DFT results

DFT-r2SCAN gives Co_Si at the (114)[1-10] symmetric tilt grain boundary in C11b WSi<sub>2</sub> (solute coverage of one atom per 0.82 nm²) (remark: not checked against measurements; may not be fully relaxed) a segregation energy from a substitutional site in bulk WSi2 (negative if bound) (most stable site) of -2.27 eV.